Computed values

Zn→Ir substitution (Zn in place of Ir) at the Σ3 (111)[1-10] symmetric tilt GB in CsCl-structure IrAl, most energetically favourable site, 1 impurity atom per 0.62 nm² by r2SCAN meta-GGA -> distance between the zinc solute and its closest iridium neighbor 2.47 Å, distance between the zinc solute and its closest aluminum neighbor 2.54 Å, net Bader charge of the Zn solute -0.24 e, zinc solute atomic volume from Voronoi analysis 15.0 Å^3